{"formula": "monoclinic Cd₃HgSTe₃", "sg": "Pm", "xc": "DFT (r2SCAN)", "lowest optical phonon at the zone centre (negative if imaginary) [cm⁻¹]": 19.82}